DFT results

[TASK on r²SCAN geometries] InSb (F-43m) with Mg on 1.56% of the In sites (2.3×10²⁰ cm⁻³), periodic array of neutral dopants, at the undoped r2SCAN+rVV10 lattice, no spin-orbit coupling (remark: the same calculation in HSE06 missed its lab check): computed change in Eg on adding as many holes to the undoped host in jellium = 0.002 eV, increase in the optical gap ΔEg,opt (undoped host, equal hole density in jellium) = 0.272 eV, conductivity effective mass of the undoped host with an equal hole concentration in jellium = 0.353 mₑ, unscreened plasmon energy of the undoped host at matched hole density in a homogeneous neutralizing background = 0.938 eV